Calculated properties

| crystal | symmetry | case | functional | remark | result | measured |
|---|---|---|---|---|---|---|
| the gas-phase reaction Ga(dmap) → Ga + dmap | - | dmap: 1-dimethylamino-2-propoxo | ωB97M-V//PBE0-D3(BJ) | not checked against measurements | bond dissociation energy at 298 K (as an enthalpy) 427.4 kJ mol⁻¹; Gibbs free energy of reaction at 298 K and 1 bar 386 kJ mol⁻¹; Gibbs free energy of reaction at 500 K and 1 bar 357 kJ mol⁻¹; Gibbs free energy of reaction at 700 K and 1 bar 328 kJ mol⁻¹ | - |
| Si2Cl6 adsorbed on hydroxylated rutile SnO2(110), with 4.7 terminal OH and 4.7 bridging OH per nm² | - | coverage 0.78 per nm², intact | rev-vdW-DF2//r2SCAN+rVV10 | not checked against measurements; depends on the slab's thickness; at best metastable, as a reacted form is lower in r2SCAN+rVV10 | adsorption energy (negative if bound) -0.47 eV | - |
| In-Ga-Zn oxide (amorphous, 1:3:6 metal atomic ratio) | - | O atom (bonded to 2 In and 2 Zn; 2.84 Å from the defect) at interstitial H (charge -1; as H on metal; nearest metals Zn at 1.7 Å, Zn at 1.7 Å, Zn at 2.9 Å, Ga at 3.0 Å and Zn at 3.3 Å) | DFT-r2SCAN | such values missed their lab check; a learned potential made the glass; usually not the lowest form at this charge; includes a lasting rearrangement of the glass | C_Q(¹⁷O) 2.54 MHz; quadrupole asymmetry parameter η 0.53 | - |
| atomic H on mono-F-terminated Si(111) | - | coverage 0.87 per nm² | RPBE-D3//r2SCAN+rVV10 | not checked against measurements; an idealized termination; a bond of the surface opens | adsorption energy (negative if bound) -0.93 eV; adsorption energy referenced to half a gas-phase H₂ molecule 1.36 eV | - |
| Si vacancy near the interface of SiO2 on Si(001) under 1.5% biaxial compression | - | 2.1 Å into the Si from interface 1, at a site bonded to 4 Si | DFT-HSE06 | one site in one model; this method missed its lab check | isotropic 29Si hyperfine parameter at the most spin-polarized atom in charge state -1 -290.6 MHz | - |
| In-Ga-Zn oxide (amorphous, 3:2:1 metal atomic ratio) | - | 12 non-hydroxyl O atoms (those within 4 Å of the defect) at interstitial H (charge -1; as a hydroxyl; nearest metals Ga at 2.4 Å, Zn at 2.6 Å, In at 2.7 Å, Ga at 2.8 Å and In at 2.9 Å) | DFT-r2SCAN | not checked against measurements; a learned potential made the glass; it may ionize in a larger cell; metals trap two of the electrons, and in HSE06 such forms are almost never as stable as charge +1; without the cell's charged background, about 0.2 eV higher per unit of positive charge | mean O 1s binding energy shift in the initial-state approximation, relative to the same atoms without the defect 0.10 eV | - |
| wurtzite AlN alloyed with Sc at 16.7% of the cation sites | - | (0001) film at +1% biaxial strain, one quasi-random Al40Sc8N48 cell | r2SCAN+rVV10 | - | effective number of nearest neighbors of Al 4.0; average bond length of Al 1.906 Å; effective number of nearest neighbors of Sc 4.0; average bond length of Sc 2.074 Å; effective number of nearest neighbors of N 3.9; average bond length of N 1.923 Å | - |
| GaN(0001)-2×2, N adatom structure, H-covered | - | neutral Ca atom on Ga's site, 1.05 nm² cell | r2SCAN+rVV10 | this method missed its lab check; the polar slab has an unscreened field | segregation energy from the fifth atomic layer to the top atomic layer (a site that bears an adatom) (negative if favourable) -2.42 eV; seg. energy (5th → 3rd atomic plane, negative if the 3rd is preferred) -1.60 eV | - |
| elementary step RhH(PF₃)₄* → RhH(PF₃)₃* + PF₃* on RhAl(110) with mixed Al/Rh termination | - | - | RPBE//rev-vdW-DF2 | this method puts whole depositions too far uphill | reaction energy with each species adsorbed separately -2.13 eV | - |
| Co | P63/mmc | H migration by the interstitial mechanism, ferromagnetic | r2SCAN on rescaled RPBE geometries | the same calculation in RPBE missed its lab check on activation energies; this functional tends to overestimate metals' moments | classical energy barrier to three-dimensional migration (no ZPE) 0.57 eV; migration energy Em for three-dimensional diffusion including RPBE ZPE 0.60 eV | - |
| MoF₆ adsorbed on β-Si₃N₄(0001) carrying 6.0 F atoms and 6.0 NH groups per square nanometre | - | coverage 0.67 per nm², intact | HSE06-D3//r2SCAN+rVV10 | not checked against measurements; the gap nearly closes, so it's sensitive to the cell and method | adsorption energy (negative if bound) -0.38 eV | - |
| gaseous iPrCp⁺ | - | singlet, rearranged, cation of: isopropylcyclopentadienyl radical | ωB97X-D3(BJ) | - | E_ZPE 4.561 eV | - |
| CaTiO₃ (perovskite, 8 f.u.) with Mg-for-Ti substitution (×1) and O vacancy (×1) | - | lowest arrangement found, stress-free, space group P1, pseudocubic axes a ≤ b ≤ c, single domain at 0 K and fixed strain | r2SCAN+rVV10 with PBEsol's Born charges and ε∞ | this method missed its lab check; seems to include a switch that may be irreversible; the cell is polar, so this may be a frozen ferroelectric's response; r2SCAN+rVV10 overestimates undoped CaTiO3's permittivity | dielectric constant along c between fields of ±1 MV/cm 115; P(1 MV/cm) − P(0) along c in the stiffer sense 7.03 μC/cm²; charged energy density at 1 MV/cm along c, in the less polarisable sense 3.19 J/cm³; field-induced polarization at 1 MV/cm along c (softer field polarity) 13.22 μC/cm²; c-axis energy storage density (ESD) at 1 MV/cm for the softer polarity 5.68 J/cm³ | - |
| Ta3N5 | Cmcm | interstitial W | DFT-r2SCAN | the spin is unsure; a lower state may be missing | number of unpaired electrons in the +6 charge state 0.0; number of unpaired electrons in the +3 charge state 1; number of unpaired electrons in the +2 charge state 0.0; W site-projected magnetic moment inside the PAW augmentation sphere, defect charge +3 0.56 μ_B | - |
| bimolecular gas-phase exchange Al(CH₃)₂Cl + SiCl₄ → Al(CH₃)Cl₂ + SiCl₃CH₃ | - | - | r2SCAN-D4//ωB97X-D3(BJ) | not checked against measurements | ΔrH(298 K) -88.1 kJ mol⁻¹ | - |
| [Y(C₄H₄O₆)(H₂O)₅]⁺ cation in water | - | dodecahedral, singlet, ligand bound by 1 alcohol OH and 2 carboxyl O, protonated at alcohol O and coordinated alcohol O; ligand, in any protonation state: L-tartrate | B3LYP-D4/C-PCM with no outer waters | - | length of the O–H bond to the most positive H atom 0.971 Å; zero point energy EZP 556.1 kJ mol⁻¹; CN(Y) 8 | - |
| InGaZnO₄ (amorphous, quench rate = 3 K/ps) | - | O atom (bonded to 1 In and 2 Ga; 3.29 Å from the defect) at interstitial H (charge -1; as H on metal; nearest metals Zn at 1.7 Å, In at 1.8 Å, In at 2.8 Å, Ga at 3.3 Å and Zn at 3.5 Å) | LAK on r2SCAN geometries | such values missed their lab check; a learned potential made the glass; usually not the lowest form at this charge | C_Q(¹⁷O) 4.31 MHz | - |
| amorphous HfO2 | - | reaction Hf-O + CH3OH → Hf-OCH3 + H-O of one molecule with one Hf-O bond, at one 2.17 Å bond picked as typical, with the attacked Hf bonded to 7 O, and the leaving O to 4 Hf at angles of 101°, 106° and 130° to the bond | PBE0-D3(BJ) on r2SCAN+rVV10 geometries | barely checked against measurements; a learned potential made the glass; probably about 0.2 eV too low, to judge by coupled cluster on molecules; the search is unsure in glasses with a metal; the attacked bond doesn't fully break; a higher saddle may lie on the way | energy of the activated complex relative to the free gas and the bare glass 3.25 eV | - |
| loss of Br⁻ from WCl₂Br₂ on gas-phase electron attachment to leave neutral WCl₂Br | - | - | B2GP-PLYP-D3(BJ)//ωB97X-D3(BJ) | not checked against measurements | thermochemical threshold at 0 K 0.17 eV | - |
| bare Ru(0001) slab | - | surface Ru atom (bonded to 9 Ru, and to Cl and Mo of the adsorbate; level with the adsorbate-free surface's top heavy atom; one of 2 alike) beside the adsorbed product of the step MoCl4* → MoCl3* + Cl* (earlier: MoCl5 dissociates at its bond to Cl), coverage 0.99 per nm² | PBEsol ΔSCF on r2SCAN+rVV10 geometries | its lab check passed, but had no case like this; the product may have lower forms | Ru 3d5/2 core-level binding energy relative to EF (calibrated against one experimental peak) 279.64 eV; Ru 3d5/2 binding energy shift relative to the substrate peak -0.35 eV | - |
| bixbyite In₂O₃ | - | Na atom occupying an In lattice site, charge -1, spin 1/2, on the In site with 6 O at a mean 2.18 Å, about C1 symmetry, nucleus: In with 6 O at 2.13 to 2.25 Å, 2.22 Å from the atom with the most spin | PBEsol on HSE06 geometries | this charge is never the stable one | indium-115 quadrupole coupling constant eQV_zz/h 151 MHz; spin-up minus spin-down electron count in the atom's Voronoi cell -0.005 electrons | - |
| hexagonal GaN | - | - | DFT-PBEsol | - | lattice parameter along the a axis 3.181 Å; lattice constant c 5.182 Å | a = 3.189, c = 5.185 Å (wurtzite, 298 K) |
| amorphous TiO₂ surface with an OH density of 4.1 nm⁻² | - | reaction O-H* + MoO2Cl2 → O-MoO2Cl* + HCl at a full inhibitor layer of 3-hexyne (bound by hexyne + H* → C6H11*; 2.7 per nm²), less one molecule per cell,, 1.46 nm² cell, gas at 10 Pa | transition-state theory on r2SCAN+rVV10 | not checked against measurements; an unconfirmed saddle; one patch of a glass that a learned potential made; the separated products may be too high; with estimated vibrations | lg(r_net / s⁻¹) per site, competing pathways excluded, T = 250 °C 4.2; lg(r_net / s⁻¹) per site, competing pathways excluded, T = 400 °C 4.1; lg(r_net / s⁻¹) per site, competing pathways excluded, T = 550 °C 4.0 | - |
| bare TiN(100) surface | - | reaction [C2H6N]* + Ru(C6H6)(chd) → [C2H6N]Ru(C6H6)* + chd (Ru(C6H6)(chd) = (benzene)(1,3-cyclohexadiene)ruthenium) at a full inhibitor layer of bis(dimethylamino)dimethylsilane (bound by SiMe2(NMe2)2 → SiC4H12N* + C2H6N*; 1.1 per nm²), less one molecule per cell,, 1.78 nm² cell, gas at 10 Pa | transition-state theory on rev-vdW-DF2//r2SCAN+rVV10 | not checked against measurements; from a constrained structure, not a true saddle; its electronic state is in doubt; the final products' energy is unknown; with estimated vibrations | lg(r_net / s⁻¹) per site, competing pathways excluded, T = 150 °C -37.8; lg(r_net / s⁻¹) per site, competing pathways excluded, T = 250 °C -30.8; lg(r_net / s⁻¹) per site, competing pathways excluded, T = 350 °C -26.0 | - |